Task: estimate the DFT (r2SCAN) result for the (101) face of tetragonal Co2CuAl3 (P4/mmm, No. 123) (5.4 Å thick film).
Answer: spin polarization around the Fermi energy 19.02 % and largest local magnetic moment (spin contribution) 1.589 μ_B

Q: What does DFT (r2SCAN) give for As at the Ga position in Ta2GaC MAX phase (sublattice concentration 1/8)?
A: The average DOS within approximately ±0.4 eV of the Fermi level is 0.372 states/eV per atom.